First-principles data

Within SevenNet-0 (machine-learned potential), Lu2CuS4 in I4/mmm is found to have a volume of 19.6 Å^3/atom.
A 2D sheet of Ba3O6S was studied in PBEsol, where its electron affinity χ equals 1.35 eV.